compound; symmetry; system; theory; remark; result; measured
15R-SiC; R3m; -; hybrid DFT (HSE06); -; theoretical direct band gap 4.315 eV; SiC (3C, F-43m): smallest direct gap 6.0 eV (298 K)
In6P2AsSb3; P3m1; -; SevenNet-l3i5 (machine-learned potential); -; "elastic constant C44 15.27 GPa; Poisson's ratio (Voigt–Reuss–Hill average) 0.323; calculated Vickers hardness (empirical relation) 2.597 GPa; polycrystalline P-wave velocity 3.572 km s⁻¹; speed of sound (shear waves, polycrystal) 1.827 km s⁻¹; Debye temperature Θ_D from the average sound velocity 192.0 K"; -
1T-SiTe₂; -; -1.2% [11̄00] uniaxial strain; HISS; doubtful: the k-mesh, or the interpolation on it, may be too coarse; "DOS near E_F (about ±0.2 eV) 0.281 states/eV per atom; average v_F 5.362 10⁵ m/s"; -
MgZn₃Se₂Te₂; Cmmm; -; DFT (LDA); -; formation enthalpy -0.39 eV/atom; -
V6WFe; Amm2; +0.5% biaxial strain in the (001) plane; DFT (r2SCAN); -; "a-axis lattice constant 4.239 Å; unit-cell edge length b 5.999 Å; cell length c 8.266 Å; mass per unit volume 8.617 g/cm3; mean nearest-neighbor separation 2.534 Å; shortest V–neighbor distance in the first coordination shell 2.520 Å"; -
In₃B₃N₄As₂; Amm2; -; SG4; doubtful: it includes the strain energy of another functional's geometry; formation enthalpy 0.12 eV/atom; -
In2CuTiS4; Amm2; on the lattice of In2CuMnS4; TASK; -; "DOS near E_F (about ±0.2 eV) 0.328 states/eV per atom; electron spin polarization in an energy window around E_F 83.96 %; maximum local spin moment 0.898 μ_B"; -
C₂₈H₁₄O₆; P2₁/c; at 8 gigapascals; r2SCAN+D3(BJ); -; effective mass of electrons 1.57 m_e; -